First-principles data

## gaseous MnCp2⁺, triplet, cation of: bis(cyclopentadienyl)manganese
PBE0-D3(BJ)//ωB97X-D3(BJ) results
relative electronic energy of the quintet state (triplet = 0): 0.29 eV